PBE gives Ga4PAs2Sb [Cm] (remark: doubtful) an elastic Debye temperature θD of 315.9 K.
r²SCAN+D3(BJ) gives Ag2SrSi2(100) surface [I4/mmm] (4.4 Å film) a vacuum work function of 3.63 eV.
rVV10 predicts that TaBiS2Se2 [Cm] has an electronic density of states near the Fermi level (within about 0.2 eV) of 0.265 states/eV per atom.
PBEsol gives Al5ScY2N8 [P1] a directional harmonic mean hole mass ⟨1/mh*⟩⁻¹ of 0.507 m_0 and an energy of mixing ΔE_mix (reference states: YSc3N4 and YAl3N4, both in space group C2/m) of 47.31 meV atom⁻¹.